| Formula | Space group | Functional | DOS within ~0.4 eV of EF [states/eV per atom] |
|---|---|---|---|
| Nb10ReNi | I4/mmm | TM | 0.985 |